Calculated properties

## gas-phase dissociation Ru(allyl)Cl(CO)⁺ → Ru(allyl)(CO)⁺ + Cl
ωB97M-V//ωB97X-D3(BJ) results
remark: not checked against measurements
D(0 K): 2.66 eV

## gas-phase dissociation toluene⁺ → Ph + CH3⁺
ωB97M-V//ωB97X-D3(BJ) results
remark: not checked against measurements
D(0 K): 5.53 eV